Computed values

Crystal, Symmetry, Case, Functional, Remark, Result
HfZrO4, Pc, "W on Hf's site, net spin 1 μB at charge +1 and 2 μB at charge 0", r2SCAN + one-dimensional multiphonon theory with HSE06 coupling, "other routes probably dominate; such values missed their lab check badly, and real capture can be far faster", "direct non-radiative multiphonon capture cross-section for electrons at 300 K, defect initially in charge state +1 2.1e-17 cm²"
SiH3(NMe2) adsorbed on bare AlN(10-10), -, "coverage 1.08 per nm², reacted: split into SiC2H8N (on Al and N) and H (on Al), 1 Si-H bond opened", ωB97M-V//r2SCAN+rVV10, not checked against measurements; other products may be lower, energy change on reactive adsorption of the gas-phase molecule (negative if exothermic) -4.16 eV
low-density a-InGaZnO4 model with ρ = 4.75 g·cm⁻³, -, "O atom (bonded to 2 In and 1 Ga; 2.79 Å from the defect) at an O vacancy (charge 0; the missing O was bonded to 3 In and 1 Ga; nearest metals In at 2.0 Å, Ga at 2.0 Å, In at 2.2 Å, In at 2.5 Å and Zn at 3.5 Å)", LAK on r2SCAN geometries, "such values missed their lab check; a learned potential made the glass; the sign means little, as η is near 1", electric quadrupole coupling constant C_Q of the O-17 nucleus 3.20 MHz
O3(a) → O2(a) + O(a) on the Rh(111) surface with a preadsorbed oxygen density of 9.9 atoms/nm², -, 1.01 nm² cell, rev-vdW-DF2, "not checked against measurements; the layer rearranges into a higher form than its reference, and a lower one may exist; it may split as it lands; the search may have missed a lower arrangement of the layer", reaction energy with each species adsorbed separately -1.34 eV
two-atom system of uncharged Mg and Cu in free space, -, "lowest electronic state found, relative to the separate atoms", scalar-relativistic PBE0, not checked against measurements, pair potential V(r) at r = 0.45 Å 936.8 eV; pair potential V(r) at r = 0.5 Å 687.8 eV; pair potential V(r) at r = 0.6 Å 394.9 eV; pair potential V(r) at r = 0.7 Å 240.4 eV; pair potential V(r) at r = 0.8 Å 146.3 eV; pair potential V(r) at r = 0.9 Å 87.98 eV
clean Mo(110) surface, -, "Mo(CO)6 adsorbed on a full inhibitor layer of 1-octanethiol (bound by OctSH → C8H17S* + ½ H2; 5.9 per nm²), 1.54 nm² cell, gas at 10 Pa", transition-state theory on rev-vdW-DF2//r2SCAN+rVV10, not checked against measurements; with estimated vibrations, "log10(equilibrium coverage) of the molecularly adsorbed species at 250 °C, as a fraction of sites and with reactions neglected -10.4"
pristine p(2×2)-reconstructed Si(100) with buckled dimers, -, "surface Si atom (bonded to 3 Si, and to N of the adsorbate; 0.4 Å below the adsorbate-free surface's top heavy atom) beside reacted SiH(NMe2)3 (split into C4H13N2Si (on Si) and C2H6N (on Si)), coverage 0.85 per nm²", HSE06 ΔSCF on r2SCAN+rVV10 geometries, "its lab check passed, but had no case like this; other products may be lower", "Si 2p3/2 BE (vs. E_vac of the adsorbate-free surface, one-point calibration to experiment) 105.10 eV; E_B(Si 2p3/2) − E_B(substrate Si 2p3/2) 0.80 eV"
sapphire (Al2O3), -, K-on-Al substitution, DD-RSH-CAM, a charge may not be stable; the host's gap may be too wide, (1−/0) charge transition level above the VBM 3.35 eV; (1−/0) charge transition level below the CBM 6.63 eV; (2−/1−) charge transition level above the VBM 3.43 eV; (2−/1−) charge transition level below the CBM 6.55 eV
reaction RuCp(CO)* → Ru(Cp)* + CO* on Ru(10-11), -, -, harmonic transition-state theory on optB88-vdW//rev-vdW-DF2, the same calculation in rev-vdW-DF2 missed its lab check on barriers, "log10 of the forward rate constant in s⁻¹ at 200 °C 9.3; log10 of the forward rate constant in s⁻¹ at 300 °C 10.0; log10 of the forward rate constant in s⁻¹ at 400 °C 10.5; log10(k_rev/s⁻¹) at 300 °C, per site at unit coverages 8.4"
gas-phase dissociation c-C3H6⁺ → C3H5⁺ (SMILES [CH]1CC1) (rearranged) + H, -, parent molecule: cyclopropane, ωB97M-V//ωB97X-D3(BJ), not checked against measurements, energy of dissociation at 0 K 1.70 eV
interstitial F at the Σ11 (113)[1-10] symmetric tilt grain boundary in L12 Al3Sc, -, 0.9 solute atoms per nm², DFT (r2SCAN), -, shortest F-Al contact 1.80 Å; shortest F-Sc contact 2.05 Å; q_Bader(F solute) -0.98 e; expansion normal to the boundary relative to the clean boundary 0.08 Å
amorphous Hf2Si2O5N2, -, "reaction Hf-O + H2O → Hf-OH + H-O of one molecule with one Hf-O bond, at one 1.96 Å bond picked for a low product, with the attacked Hf bonded to 6 O, and the leaving O to 2 Hf at an angle of 147° to the bond, in the product", r2SCAN+rVV10, a learned potential made the glass; other bonds change too; the attacked bond doesn't fully break, partial charge of the attacked hafnium from Bader analysis 2.70 e; atoms-in-molecules (AIM) net charge of the leaving oxygen -1.32 e; Bader charge on the O atom of the molecule -1.34 e; QTAIM charge of the transferred H atom 0.65 e
CO on an amorphous SiO2 film surface with [OH] = 4.1 nm⁻², -, "coverage 0.69 per nm², intact", RPA@PBEsol//r2SCAN+rVV10, "the same calculation in CCSD(T)-corrected RPA+rSE missed its lab check; one small patch, and a learned potential made the glass; the surface is metastable, as it has a lower form", binding energy to the surface (negative if bound) -0.22 eV
monoclinic P21/c HfO2 with 12.5% of the cation sites substituted by P and 3.12% left vacant for charge compensation, -, "stress-free, one quasi-random Hf27P4O64 cell", DFT (r2SCAN), not checked against measurements, calculated electronic band gap (counting any defect levels) 4.42 eV
zinc-blende SiGe, F-43m, "vacancy of Ge next to a vacancy of Si, an ordered alloy, in its lowest form at each charge", hybrid DFT (HSE06), the spin is unsure; it may have changed its form; a charge isn't stable at this strain; not checked against measurements, "charge transition level ε(-1/-2) relative to the VBM at -2% biaxial strain in the (001) plane, most favorable defect orientation 0.998 eV"
amorphous phase of In-Ga-Zn-O with 2:2:1 cation stoichiometry, -, "O atom (bonded to 3 In; 2.58 Å from the defect) at interstitial H (charge -1; as H on metal; nearest metals Zn at 1.9 Å, In at 1.9 Å, In at 2.1 Å, In at 3.2 Å and In at 3.3 Å)", LAK on r2SCAN geometries, such values missed their lab check; a learned potential made the glass; usually not the lowest form at this charge, electric quadrupole coupling constant C_Q of the O-17 nucleus 2.54 MHz
O2/graphene (freestanding), -, "coverage 0.77 per nm², intact", r2SCAN+rVV10, -, "net QTAIM charge of the adsorbate -0.02 e; adsorbate-induced work-function shift, Δφ 0.17 eV; absolute net spin population of the adsorbate from Hirshfeld analysis 1.98 μB"
LiF surface with (100) orientation, -, "reaction Li* + PMe3(g) → Li(PMe3)* at a top Li atom (originally bonded to 5 F), 1.18 nm² cell", RPBE//r2SCAN+rVV10, not checked against measurements, reaction energy of the ligand's uptake 0.14 eV
the gas-phase reaction Si(tBu)F3 → SiF3 + tBu, -, -, ωB97M-V//PBE0-D3(BJ), -, bond dissociation enthalpy (BDE) at 298 K 389.5 kJ/mol; ΔG_r at 298 K and 1 bar 329 kJ/mol; ΔG_r at 500 K and 1 bar 287 kJ/mol; ΔG_r at 700 K and 1 bar 247 kJ/mol
Pca2_1 ZrO2 (011) slab in vacuum (16 cation layers), -, "polar axis c, bare, faces named by its polarization as cut", r2SCAN+rVV10, "not checked against measurements; the film left that phase as it relaxed, and what it became depends on the search", ⟨d_bond⟩ in cation layer 1 from the P+ face 2.118 Å; ⟨d_bond⟩ in cation layer 2 from the P+ face 2.145 Å; ⟨d_bond⟩ in cation layer 3 from the P+ face 2.123 Å; ⟨d_bond⟩ in cation layer 4 from the P+ face 2.135 Å; ⟨d_bond⟩ in cation layer 5 from the P+ face 2.127 Å; ⟨d_bond⟩ in cation layer 6 from the P+ face 2.133 Å
monoclinic HfO2, -, "P-on-O substitution, on the 4e site with 3 Hf + 1 O neighbours at a mean 2.19 Å, in the growth that favours it most, with chemical potentials relative to the elements of -0.16 eV for P and -4.35 eV for O", r2SCAN with HSE06 band edges, not checked against measurements, E_form at the VBM (q = +3) -4.62 eV; E_form at the VBM (q = +2) -1.73 eV; E_form at the VBM (q = +1) 0.90 eV; E_form at the VBM (q = 0) 4.41 eV; E_form at the VBM (q = -1) 7.65 eV; formation energy ΔE_f with the Fermi level at the center of the bandgap 3.74 eV
amorphous SiOₓ (x = 1.75) containing one interstitial Cu atom, -, "charge 0, mean over cells' lowest sites", r2SCAN+rVV10 on r2SCAN geometries, not checked against measurements; the glass is a bond-switching model, solution energy with bulk copper as the reference state 3.17 eV; solution energy relative to a free Cu atom -0.97 eV
Ia-3 In2O3 with 9.5×10²⁰ Nb atoms/cm³ occupying 3.12% of the In positions, -, "periodic array of neutral dopants, site beside 6 O, at the undoped r2SCAN lattice, site symmetry 2, no spin-orbit coupling", DFT (r2SCAN), "the same calculation in HSE06 missed its lab check; another form is close in energy, and other methods may prefer it", calculated change in the gap between the host-like VBM and CBM on doping 0.079 eV
two paired substitutional Sc on Al sites at the 180° domain boundary on the (10-10) plane in wurtzite AlN, -, "the zigzag inversion boundary IDB*, charge 0, defect at (0.333, 0.667, 0) and (-0.333, 0.333, 0.5) of the non-polar parent's cell, one defect per 93 Å² of wall", r2SCAN+rVV10, not checked against measurements, E_b to the domain wall (positive if attractive) 0.045 eV; energy difference between the two domains (absolute value) 0.000 eV
bcc Mo(110) with a thin TiN capping layer made by melt-quenching, -, "layer of 45 atoms per nm², mean of 2 samples, 112 Å² surface cell", LAK + Boltzmann transport, "the same calculation in r2SCAN missed its lab check; a learned potential made the layer; so thin a layer can crystallize, which makes the result depend on the cell", "diffuse scattering fraction 1 - p (0 for specular scattering) 0.727; resistivity size-effect coefficient per surface, Δρ × t, thick-film limit, average over current directions 7.91 μΩ cm nm; (ρ − ρ_bulk)·d per surface of a thick film, current parallel to [001] 9.31 μΩ cm nm; (ρ − ρ_bulk)·d per surface of a thick film, current parallel to [1-10] 6.52 μΩ cm nm"
an isolated pair of neutral C and Cr atoms, -, "lowest electronic state found, head-on collision, by centre-of-mass energy", scalar-relativistic MP2, not checked against measurements, r_min at 1000 eV 0.3304 Å; r_min at 3000 eV 0.2033 Å
subsurface B_i in Al(111), -, "2.0 B atoms/nm², most stable site up to 2.15 Å deep", RPBE on rescaled rev-vdW-DF2 geometries, "the same calculation in rev-vdW-DF2 missed its lab check on pure metals; reference state: a whole plane shifted sideways, so it may depend on the slab's size", ΔE vs. B(ads) -0.17 eV
Ga-site W with added H close to the a-Al2O3/a-InGa3Zn2O8 interface, -, 6.3 Å into the amorphous InGa3Zn2O8 from interface 1, DFT (r2SCAN), one site in one model; the glass itself may hold the carrier; includes a wider rearrangement of the stack; an unsure charge correction; the same calculation in HSE06 missed its lab check, "ε(+4/+3) − E_VBM, a-InGa3Zn2O8 1.71 eV"
the Ru vacancy on Al/Ru-terminated CsCl-type RuAl(211), -, ideal cut, RPBE, the same calculation in r2SCAN missed its lab check on pure metals' adatoms; uses lower magnetic states in which it wasn't relaxed; this ideal face wouldn't be stable in equilibrium, hopping barrier along [01-1] 1.91 eV; E_m (⊥ [01-1]) 2.82 eV
dissociation of Fe(CO)2⁺ into Fe(CO) and CO⁺ in the gas phase, -, -, ωB97M-V//ωB97X-D3(BJ), "not checked against measurements; unsure, as CCSD(T) disagrees; a ground state's spin is unsure", energy of dissociation at 0 K 9.39 eV
dissociation of W(C6H6)(CO)3⁺ into W(C6H6)(CO)2 and CO⁺ in the gas phase, -, -, ωB97M-V//ωB97X-D3(BJ), not checked against measurements, energy of dissociation at 0 K 9.66 eV
gaseous GaMe2(NSi2H6), -, name: (disilylamido)dimethylgallium, r2SCAN-D4//ωB97X-D3(BJ), this method's mean absolute error is over its lab check's limit, vertical ionization energy 8.95 eV